DFT results

Task: estimate the PET-OMat-S (machine-learned potential) result for trigonal CaMgAu2Si2 (space group P-3m1).
Answer: lowest optical phonon at the zone centre (negative if imaginary) 47.30 cm⁻¹

Q: What does MACE-MPA-0 (machine-learned potential) give for trigonal Sn3Cd3Se5Te (space group P3m1)?
A: The lowest optical phonon at the zone centre (negative if imaginary) is 19.58 cm⁻¹.